First-principles data

Within r2SCAN, cesium metaborate in R-3c is found to have a B–O nearest-neighbor distance of 1.32 Å and a Cs–O nearest-neighbor distance of 3.03 Å. CdInPSe in R3m was studied in r²SCAN+rVV10, where its Cd–P nearest-neighbor distance equals 2.53 Å, its In–P nearest-neighbor distance equals 2.55 Å and its In–Se nearest-neighbor distance equals 2.64 Å. SrGaAs in Pnma was studied in r²SCAN+rVV10, where its Ga–As nearest-neighbor distance equals 2.55 Å and its Sr–As nearest-neighbor distance equals 3.06 Å. MnPO4 in Pnma was studied in r²SCAN+U, where its P–O nearest-neighbor distance equals 1.53 Å and its Mn–O nearest-neighbor distance equals 1.86 Å.